First-principles data

1. Cd2HgBe2S5 [R3m, rhombohedral]: HISS average volume per atom 21 A^3/atom
2. ErZnAsO [R-3m, rhombohedral], on the lattice of LaZnAsO: DFT (PBEsol) avg. NN distance rNN 2.345 Å, average distance from the Er site to its 4 nearest neighbors 2.342 Å
3. Ba4Zn2SbAsBi2 [Cm, monoclinic]: r2SCAN meta-GGA mean radius of the first coordination shell around the barium site 3.737 Å
4. ScSi2 [P2_1/m, monoclinic], on the lattice of TiSi2: r2SCAN meta-GGA lowest optical phonon frequency at Γ (imaginary shown as negative) 202.9 cm⁻¹
5. Ti2Al [P-62m]: r2SCAN meta-GGA E_f -0.3 eV/atom
6. KLi2F3 [Immm], +0.8% biaxial strain in the (010) plane: HISS average volume per atom 12 A^3/atom
7. GeAs [I4mm, tetragonal]: GAM lowest optical phonon frequency at Γ (imaginary shown as negative) 112.2 cm⁻¹
8. Ta4Nb4MnFe [Cmmm, orthorhombic], +2.4% uniaxial strain along [010], other dimensions held: r2SCAN+SOC density of states within about 0.2 eV of the Fermi energy 0.704 states/eV per atom, uniaxial stress (+ tensile, − compressive) 6.736 GPa